| Formula | Space group | Theory | Magnetic moment [μB/atom] |
|---|---|---|---|
| La$_3$Co$_2$Zn$_4$ | No. 12 | DFT-r2SCAN | 0.00 |
| ScVZn4 | F-43m | DFT-r2SCAN | 0.54 |